First-principles data

We ran r2SCAN+rVV10//rev-vdW-DF2 on H2O_ad + O_ad → 2 OH_ad on the mixed Hf–N termination of HfN(100) (remark: the same calculation in rev-vdW-DF2 missed its lab check) and found that its activation energy Ea (reference: reactants adsorbed separately) is 0.26 eV. When Ru(CH3)Cl3* + H* -> RuCl3* + CH4* on Al/Ru-terminated RuAl (110) is calculated with r2SCAN+rVV10//rev-vdW-DF2 (remark: the same calculation in rev-vdW-DF2 missed its lab check; the saddle is only one stage's, and another may be higher; DFT didn't follow the whole path; the slab's lower magnetic state isn't used), the activation energy Ea (reference: reactants adsorbed separately) is 1.11 eV. We ran r2SCAN+rVV10//rev-vdW-DF2 on the reaction MoO2Br2* + Si* → MoO2Br* + SiBr* on Si-terminated Mo5Si3(110) (remark: the same calculation in rev-vdW-DF2 missed its lab check) and found that its activation energy Ea (reference: reactants adsorbed separately) is 1.19 eV. When the reaction Co(CH2CHCH2)(CO)3* + H* → Co(CO)3* + CH3CHCH2* on Co/Si-terminated CoSi(100) precovered with 15.4 H per nm² (1.56 nm² cell) is calculated with r2SCAN+rVV10//rev-vdW-DF2 (remark: the same calculation in rev-vdW-DF2 missed its lab check on clean surfaces' barriers; an adsorbed state may be short-lived; the barrier may be too low, as DFT didn't follow the whole path; only an estimate, as no saddle converged; the slab's lower magnetic state isn't used; further bonds break past the saddle), the activation energy Ea (reference: reactants adsorbed separately) is 1.20 eV. When oxygen-assisted abstraction RhCl(CO)2* + O* → RhCl(CO)* + CO2* on Rh(211) precovered with 7.5 O per nm² (1.07 nm² cell) is calculated with optB88-vdW//rev-vdW-DF2 (remark: the same calculation in rev-vdW-DF2 missed its lab check on clean surfaces' barriers; the layer rearranges into a higher form than its reference, and a lower one may exist; the barrier may be too high, as the path starts above the reactants' lowest state; the barrier may be too low, as DFT didn't follow the whole path), the activation energy Ea (reference: reactants adsorbed separately) is 1.73 eV. When the reaction Al(CH3CH(CH2)CH3)3I* + Cu* → Al(CH3CH(CH2)CH3)2I* + Cu(CH3CH(CH2)CH3)* on Al/Cu-terminated η2-CuAl(001) (axes b < c < a) is calculated with RPBE//rev-vdW-DF2 (remark: DFT didn't follow the whole path), the activation energy Ea (reference: reactants adsorbed separately) is 0.73 eV. When the reaction Zr(Cp)* + H* → Zr* + CpH* on Al-terminated D023-ZrAl3(110) is calculated with optB88-vdW//rev-vdW-DF2 (remark: the same calculation in rev-vdW-DF2 missed its lab check; a lower minimum lies just before the saddle; only an estimate, as no saddle converged), the activation energy Ea (reference: reactants adsorbed separately) is 3.52 eV. We ran rev-vdW-DF2 on the surface reaction Ti(CH3)Cl3* + SiCl3* → Ti(CH3)Cl2* + SiCl4* on an Si/Ti-terminated (131) slab of the C54 polymorph of TiSi2 (axes a < b < c) (remark: this method missed its lab check; the saddle has no imaginary mode on a rigid slab; the top lies below the separated reactants or products) and found that its activation energy Ea (reference: reactants adsorbed separately) is 1.62 eV.